We ran DFT-PBEsol on the (001) surface of nickel tungsten oxide (P21/c, #14) (5.0 Å thick layer) and found that its largest atomic spin magnetic moment is 1.491 Bohr magnetons. When a (110)-oriented slab of Ba3Ag5 (t ≈ 9 Å, outermost Ba atoms replaced with Ca) is calculated with DFT-PBEsol, the mean distance to the closest neighbouring atom is 2.893 Å, the thickness t measured between outermost atomic centres is 6.777 Å and the shortest interatomic distance between a substituted site and the remainder of the film is 2.940 Å.